monoclinic InPd6Ba2Ge (No. 12) was studied in r²SCAN, where its plasma frequency equals 2.97 eV, its rms Fermi velocity equals 4.54 ×10⁵ m/s, its resistivity times mean free path equals 27.7 ×10⁻¹⁶ Ω m², its lowest plasma frequency equals 2.56 eV, its highest plasma frequency equals 3.19 eV and its resistivity times mean free path along best axis equals 24.3 ×10⁻¹⁶ Ω m².